Calculated properties

[SCAN] Ca₂Rh₃Zn in R3̄m, no. 166, +2% [0001] uniaxial strain: electronic DOS in a window of about ±0.2 eV centered on the Fermi energy = 0.918 states/eV per atom
[DFT (LDA)] ordered Sn₂NTe₀.₅Se₀.₅ in P6̄m2, no. 187 (remark: doubtful): electronic DOS in a window of about ±0.2 eV centered on the Fermi energy = 0.398 states/eV per atom
[DFT-HSE06] Sn₂Pb₃Si₃ in Amm2, no. 38 (remark: doubtful: the k-mesh, or the interpolation on it, may be too coarse): electronic DOS in a window of about ±0.2 eV centered on the Fermi energy = 0.085 states/eV per atom
[DFT-PBEsol] hcp V in P63/mmc: electronic DOS in a window of about ±0.2 eV centered on the Fermi energy = 1.694 states/eV per atom, average Fermi velocity = 3.259 10⁵ m/s, total energy with respect to the body-centered cubic phase = 263.9 meV/atom
[DFT-r2SCAN] Y₃HfO in Pm3̄m, no. 221: electronic DOS in a window of about ±0.2 eV centered on the Fermi energy = 1.177 states/eV per atom, Hill shear modulus = 31.32 GPa, E_Hill = 83.04 GPa, elastic constant C11 = 96.02 GPa, elastic constant C12 = 71.08 GPa, elastic constant C44 = 56.97 GPa
[DFT-PBEsol] SrRu₂Pb₂ in I4/mmm, no. 139: electronic DOS in a window of about ±0.2 eV centered on the Fermi energy = 0.722 states/eV per atom
[DFT-PBEsol] Fe₂Pt₅Ni₃ in C2/m, no. 12: electronic DOS in a window of about ±0.2 eV centered on the Fermi energy = 1.029 states/eV per atom, spin polarization around the Fermi energy = -35.58 %, largest atomic spin magnetic moment = 2.939 μB
[DFT-HSE06] CuSn in I4/mmm, no. 139: electronic DOS in a window of about ±0.2 eV centered on the Fermi energy = 0.282 states/eV per atom, average Fermi velocity = 12.40 10⁵ m/s